[RPA@r2SCAN] HfV3P2 (space group I4mm): formation energy = -0.87 eV/atom
[PBEsol] manganese gallium selenide (MnGa2Se4) (space group I-42m): net magnetic moment = 0.00 μB/atom
[optB88-vdW] cubic zinc selenide: theoretical band gap = 1.05 eV; vs measured: band gap = 2.7 eV (bulk)
[LDA] KNa2Au3SbP (space group R3m): shear modulus (Hill average) = 16.65 GPa, Young's modulus (Hill average) = 43.60 GPa, elastic constant C11 = 61.73 GPa, elastic constant C12 = 29.71 GPa, elastic constant C13 = 24.56 GPa, elastic constant C33 = 61.52 GPa
[LDA] alpha-OsP4 (space group P21/c): volume = 15.1 Å³/atom
[PET-MAD-S 1.6 (machine-learned potential)] SrZnGaN (space group P4/nmm): bulk modulus = 72 GPa
[MACE-MPA-0 (machine-learned potential)] TaCoIrAl (space group Pmmm), on the lattice of TaRuIrAl (remark: without LO-TO splitting): highest zone-center phonon frequency = 286 cm-1
[PBEsol] Ga2BAs3 (space group P3m1): shear modulus (Hill average) = 52.52 GPa, Young's modulus (Hill average) = 129.9 GPa, elastic constant C11 = 150.2 GPa, elastic constant C12 = 45.84 GPa, elastic constant C13 = 39.87 GPa, elastic constant C33 = 192.1 GPa
[HSE06] ZnAlSbS (space group R3m): theoretical smallest direct gap = 0.643 eV
[PBEsol] Mg3CdO4 (space group Pmmm): lowest optical phonon at the zone centre (negative if imaginary) = 117.8 cm⁻¹, mean electronic relative permittivity = 3.974, long-wavelength refractive index (mean over directions) = 1.994
[PET-OMAD-S (machine-learned potential)] BaMgAl (space group I4/mmm), uniaxial [110] strain of +1% (remark: without LO-TO splitting): highest zone-center phonon frequency = 289 cm-1
[PET-MAD-S 1.6 (machine-learned potential)] Cs2PtH4 (space group I4/mmm) (remark: without LO-TO splitting): highest zone-center phonon frequency = 2041 cm-1
[r2SCAN+rVV10] MoSn2Se6 (space group C2/m): volume = 25.1 Å³/atom
[PBEsol] PdTl2F6 (space group Fm-3m), uniaxial [110] strain of -2.25%: energy relative to the unstrained cell = 0.551 meV/atom, uniaxial stress, positive in tension = -0.462 GPa
[WC] Ca2AgAl7 (space group P-4m2), cell parameters taken from La2AgAl7: density of states within about 0.2 eV of the Fermi level = 0.276 states/eV per atom
[PBEsol] Hf4ZrCu (space group P4/mmm): theoretical band gap = 0.00 eV
[r2SCAN] ScInN2 (space group R3m): formation energy = -0.97 eV/atom
[r2SCAN] TiSi3C4 (space group R3m): mean electron effective mass = 0.85 m_e
[PBEsol+DMFT] MoCu3 (space group Pm-3m) (remark: not the ground state): largest lasting moment of a d shell in the paramagnet = 1.469 μB, largest instantaneous moment of a d shell = 2.290 μB
[HSE06] ZrCuSn (space group P63mc), biaxially strained by +1.5% in the (0001) plane, cell otherwise fixed: theoretical band gap = 0.00 eV
[optB86b-vdW+SOC] Sc2MnFeAu8 (space group I4/mmm): density of states within about 0.4 eV of the Fermi level = 0.571 states/eV per atom, largest spin moment on one atom = 3.866 μB, largest orbital moment on one atom, in size = 0.019 μB
[HISS] Z-phase TaCrN (space group P4/nmm) (remark: without LO-TO splitting): highest zone-center phonon frequency = 636 cm-1
[PBEsol] SrZnAgSn2 (space group I-4m2), cell parameters taken from SrMgAgSn2: theoretical band gap = 0.00 eV
[PBEsol] WMo5N3 (space group P3m1): phonon-limited resistivity at 300 K = 33.7 μΩ cm